DFT results

ferroelectric o-phase (Pca21) Hf0.5Zr0.5O2 (001) layer between two grounded Ta-terminated TaC (111) contacts, 8 cation planes thick, ordered alloy, rock-salt TaC strained to fit the film, abrupt single-domain model, polarization counted from cubic fluorite, polarized from bottom to top, with one O moved from the film's outermost layer into the electrode at the bottom interface, one per 79 Å², neutral cell | LDA on r²SCAN+rVV10 geometries (remark: the same calculation in r2SCAN+rVV10 missed its lab check) | energy cost of moving the O atom from the film into the electrode: 6.99 eV
ferroelectric o-phase (Pca21) Hf0.5Zr0.5O2 (001) layer between two grounded V-terminated VN (111) contacts, 8 cation planes thick, ordered alloy, rock-salt VN strained to fit the film, abrupt single-domain model, polarization counted from cubic fluorite, polarized from bottom to top, with one O moved from the film's outermost layer into the electrode at the bottom interface, one per 79 Å², neutral cell | PBEsol with a finer k-mesh on r²SCAN+rVV10 geometries (remark: the same calculation in r2SCAN+rVV10 missed its lab check; an electrode reconstructed; the defect may be spread over several sites) | energy cost of moving the O atom from the film into the electrode: 1.02 eV
shorted metal-ferroelectric-metal structure of Pca2_1 Hf0.5Zr0.5O2(001) with Cu(111) as top and bottom electrodes, 8 cation planes thick, ordered alloy, fcc Cu strained to fit the film, abrupt single-domain model, polarization counted from cubic fluorite, polarized from bottom to top, with one O moved from the film's outermost layer into the electrode at the bottom interface, one per 79 Å², neutral cell | LDA on r²SCAN+rVV10 geometries (remark: the same calculation in r2SCAN+rVV10 missed its lab check; the moved atom left the layer that it was put in; includes the electrode's rearranging) | energy cost of moving the O atom from the film into the electrode: 0.41 eV